hybrid DFT (HSE06) run on trigonal tellurium (#152), Pᵢ (remark: an unsure finite-size correction; a lower state may be missing; a charge may not be stable; this method missed its lab check on levels) finished: zero-phonon transition energy for electron capture by the q = 0 defect = 0.38 eV, E_rel (e⁻ capture at q = 0) = 0.22 eV, average phonon energy for electron capture in charge state 0 = 10 meV, HR factor S, lower limit (e⁻ capture, charge state 0) = 21.2, classical barrier for electron capture by multiphonon emission at a center of charge 0 = 0.03 eV